We ran r2SCAN+rVV10 on C20H30N2O6P2 (P-1) and found that its stiffness matrix element C24 is 7.6 GPa, its stiffness matrix element C25 is 0.9 GPa, its stiffness matrix element C26 is 0.0 GPa, its stiffness matrix element C34 is 6.1 GPa, its stiffness matrix element C35 is 0.5 GPa and its stiffness matrix element C36 is 2.2 GPa. We ran r2SCAN on Hf4GaN2 (Cmcm, no. 63) and found that its theoretical E_gap with SO coupling is 0.00 eV. When SrRu2O6 (P-31m, no. 162) is calculated with r2SCAN, the mean Ru spin magnetic moment including the spin polarization it induces is 2.44 Bohr magnetons. We ran r2SCAN on Sr6Sn2O (P21/c, no. 14) and found that its ΔH_f is -1.1 eV per atom. We ran r2SCAN on La3MgFe8 (R3m) and found that its D(E_F) is 0.75 per eV per atom. When Ta3Nb2Pt (P4/mmm, no. 123) is calculated with r2SCAN, the real part of the relative permittivity at 633 nm is -8.9 and the absorptive part ε_2 of the complex permittivity for 633 nm light is 24. We ran r2SCAN on CaSnP4O12 (C2/c, no. 15) and found that its 5s orbital population per Sn atom (occupied states) is 1.9, its occupied Sn 5s band centre relative to the VBM is -3.29 eV, its 5p orbital population per Sn atom (occupied states) is 0.8, its occupied Sn 5p band centre relative to the VBM is -5.27 eV, its 3p orbital population per P atom (occupied states) is 1.1 and its occupied P 3p band centre relative to the VBM is -6.81 eV. We ran r2SCAN+rVV10 on K2CeAu2Se4 (C2/m, no. 12) and found that its average electron effective mass is 20.00 m_0. We ran HSE06 on LiTlFe2Br8 (C2/m, no. 12) and found that its theoretical E_g is 2.7 eV. We ran r2SCAN on La2Au3Ga4Ge (P-4m2, no. 115) and found that its 4s orbital population per Ga atom (occupied states) is 1.2, its DOS-weighted average of E − E_F over occupied Ga 4s states is -6.57 eV, its 4p orbital population per Ga atom (occupied states) is 2.2, its DOS-weighted average of E − E_F over occupied Ga 4p states is -3.29 eV, its 4s orbital population per Ge atom (occupied states) is 1.4 and its DOS-weighted average of E − E_F over occupied Ge 4s states is -8.46 eV. We ran r2SCAN+rVV10 on ordered Ca3Sb0.5As1.5 (Cmc21, no. 36) and found that its 5s orbital population per Sb atom (occupied states) is 1.8, its occupied Sb 5s band centre relative to the VBM is -7.85 eV, its 5p orbital population per Sb atom (occupied states) is 4.9, its occupied Sb 5p band centre relative to the VBM is -0.82 eV, its 4s orbital population per As atom (occupied states) is 1.8 and its occupied As 4s band centre relative to the VBM is -9.69 eV. When MgIrCu (Imma) is calculated with r2SCAN, the mean Bader basin volume V_Bader of Mg is 5.9 Å3, the mean Bader basin volume V_Bader of Ir is 25.2 Å3 and the mean Bader basin volume V_Bader of Cu is 14.0 Å3. We ran r2SCAN on ZnIn6Ga3 (P21/c, no. 14) and found that its 4s orbital population per Ga atom (occupied states) is 1.2, its DOS-weighted average of E − E_F over occupied Ga 4s states is -5.85 eV, its 4p orbital population per Ga atom (occupied states) is 2.1 and its DOS-weighted average of E − E_F over occupied Ga 4p states is -3.46 eV. When BaSrCdBiAs (Cmc21, no. 36) is calculated with r2SCAN+rVV10, the electron effective mass along b is 0.11 m_0, the conduction-band effective mass along c is 0.12 m_0 and the m_e*[100] is 0.16 m_0. When Nb12MoAl3 (Pmmm, no. 47) is calculated with r2SCAN, the interband ε_2 at 0.5 eV is 137, the interband ε_2 at 0.75 eV is 81, the interband ε_2 at 1 eV is 64, the interband ε_2 at 1.25 eV is 49, the interband ε_2 at 1.5 eV is 40 and the interband ε_2 at 2 eV is 29. We ran r2SCAN on Ca3Ga2Al3 (P63/mmc) and found that its Ca 3d partial density of states at the Fermi level per eV per Ca atom is 0.30, its Ga 4s partial density of states at the Fermi level per eV per Ga atom is 0.039, its Ga 4p partial density of states at the Fermi level per eV per Ga atom is 0.42 and its Al 3p partial density of states at the Fermi level per eV per Al atom is 0.24. We ran r2SCAN on CuVTe2 (P21/m, no. 11) and found that its stiffness matrix element C11 is 91.5 GPa, its stiffness matrix element C12 is 32.0 GPa, its stiffness matrix element C13 is 30.8 GPa, its stiffness matrix element C22 is 105 GPa, its stiffness matrix element C23 is 38.3 GPa and its stiffness matrix element C33 is 114 GPa. When Y2CuInSe4 (Cmcm, no. 63) is calculated with r2SCAN+rVV10, the theoretical E_g^dir is 1.09 eV. We ran r2SCAN on Sc7Sb2Te2 (Imm2, no. 44) and found that its D(E_F) is 0.69 per eV per atom. When Ni2FeAl (I4/mmm, no. 139) is calculated with r2SCAN, the intensity reflection coefficient at 450 nm is 59 %, the intensity reflection coefficient at 550 nm is 54 %, the intensity reflection coefficient at 633 nm is 46 % and the intensity reflection coefficient at 650 nm is 43 %. When CrRuO4 (I41md, no. 109) is calculated with r2SCAN+U, the spectral position of the reflectivity minimum is 470 nm and the reflectivity at the dip wavelength is 22 %. We ran r2SCAN on Sr2RuInN (P4/mmm, no. 123) and found that its nearest-neighbour Ru–N distance is 1.91 Å, its nearest-neighbour Sr–N distance is 2.74 Å and its nearest-neighbour Sr–In distance is 3.34 Å. When Y2Ni4InGe3 (P-4m2) is calculated with r2SCAN, the nearest-neighbour Ni–Ge distance is 2.30 Å, the nearest-neighbour Ni–In distance is 2.50 Å and the nearest-neighbour Y–Ge distance is 3.10 Å. When NiSn2 (Cmce, no. 64) is calculated with r2SCAN, the interband ε_2 at 3 eV is 23 and the interband ε_2 at 5 eV is 7.5.